formula & case & functional & effective coordination number of La & mean bond distance of La to its bonded neighbours [Å] & effective coordination number of Zr & mean bond distance of Zr to its bonded neighbours [Å] & effective coordination number of O & mean bond distance of O to its bonded neighbours [Å] \\
\hline
antipolar orthorhombic (Pbca) ZrO2 doped with 6.25 cat.% La, charge-compensated by oxygen vacancies on 1.56% of the O sites & Zr30La2O63 SQS supercell, one configuration, matched to the polar phase's (111) plane at -3% biaxial strain, own lowest-energy orientation & r2SCAN+rVV10 & 6.4 & 2.359 & 6.7 & 2.126 & 3.3 & 2.130 \\